1. rutile magnesium difluoride, Cd on the Mg site: hybrid DFT (HSE06) (remark: this charge state isn't settled) d_min(Cd–F), q = -2 2.43 Å, off-centre displacement of the Cd atom at charge -2 0.84 Å